Simulation summary

formula; symmetry; case; theory; ionization energy [eV]
monoclinic PbInTeI (100) surface; C2/m, #12; -; r2SCAN+rVV10; 4.44
tetragonal Cs4Ca3I10 (001) surface; I4/mmm, #139; -; r2SCAN+rVV10; 5.86
Bi3GaAl2Mo2Se13; P312; (0001) surface; r2SCAN+rVV10; 4.52
Co2O3; Pbcn; (100) surface, no spin; r2SCAN+U; 6.13
chalcopyrite Ga2AsP (110) surface; -; -; r²SCAN; 5.35
triclinic Cu2W4O13 (100) surface; P-1, #2; -; r²SCAN; 5.56
trigonal Bi2MgO6 (0001) surface; P-31m, #162; -; r²SCAN; 8.91
orthorhombic SrNiO2 (001) surface; P212121, #19; treated as non-magnetic; r²SCAN; 2.28
tetragonal Ti2Co2GeTe (112) surface; P-4m2, #115; treated as non-magnetic; r²SCAN; 4.04
tetragonal AgAlTe2 (110) surface; I-42d, #122; -; r2SCAN+rVV10; 5.63
LiMgScNb6O11; P21/m; (100) surface; r²SCAN; 4.19
triclinic Pb2(BF4)F3 (001) surface; P-1, #2; -; r2SCAN+rVV10; 8.28
rhombohedral Ba3Ta2O8 (01-15) surface; R-3m, #166; -; r²SCAN; 6.18
InPa3O8; R-3m; (0001) surface; r2SCAN+rVV10; 5.71
LiSiON; Pca21; (010) surface; r²SCAN; 5.89
monoclinic LiSr2Mg2AlN4 (12-1) surface; P21/m, #11; -; r²SCAN; 3.05